Calculated properties

We ran DFT-r2SCAN on MnCoNi2 (space group P4/mmm) and found that its resistivity–mean free path product along the worst axis is 8.71 ×10⁻¹⁶ Ω m² and its transport spin polarization is 49 %.

We ran DFT-r2SCAN on Mg2Ag5In (space group Pbam) and found that its resistivity–mean free path product along the worst axis is 12.1 ×10⁻¹⁶ Ω m².

When Sc4Pt5Cu (space group P4/mmm) is calculated with DFT-r2SCAN, the resistivity–mean free path product along the worst axis is 35.9 ×10⁻¹⁶ Ω m².

When Ta2Pd9Ag (space group P4/mmm) is calculated with DFT-r2SCAN, the resistivity–mean free path product along the worst axis is 60.5 ×10⁻¹⁶ Ω m².

When Eu3Ga2As4 (space group C2/c) is calculated with r²SCAN+rVV10, the resistivity–mean free path product along the worst axis is 871 ×10⁻¹⁶ Ω m² and the transport spin polarization is 100 %.

When Y3Pd2Cu4 (space group C2/m) is calculated with DFT-r2SCAN, the resistivity–mean free path product along the worst axis is 17.3 ×10⁻¹⁶ Ω m².

When LaScMg2Ag4 (space group R-3m) is calculated with DFT-r2SCAN, the resistivity–mean free path product along the worst axis is 16.7 ×10⁻¹⁶ Ω m².

We ran DFT-r2SCAN on AgGa3Al12 (space group P4/mmm) and found that its resistivity–mean free path product along the worst axis is 10.8 ×10⁻¹⁶ Ω m².